Computed values

- BH2 adsorbed on Rh(111) precovered with 1.9 acac per nm², 1.57 nm² cell, acac: acetylacetonate: rev-vdW-DF2 net Bader charge on the adsorbate 0.10 e, work function change on adsorption 0.02 eV, highest harmonic wavenumber of the adsorbate 2482 cm-1
- Mo(C6H6)2 on an otherwise clean Ru(0001) surface, undissociated, 0.99 molecules/nm²: r²SCAN+rVV10 (remark: partly dissociated, with a bond stretched by over 18%; at best metastable, as a reacted form is lower in r2SCAN+rVV10) net Bader charge on the adsorbate -0.20 e
- SiF4 on Mo3Si(110) with Si termination and an F precoverage of 14.8 per nm², 1.35 nm² surface supercell: rev-vdW-DF2 (remark: the surface itself rearranges; the layer rearranges into a lower form than its reference; may include a further rebuilding of the surface) net Bader charge on the adsorbate 0.00 e, work function change on adsorption -0.06 eV, highest harmonic wavenumber of the adsorbate 994 cm-1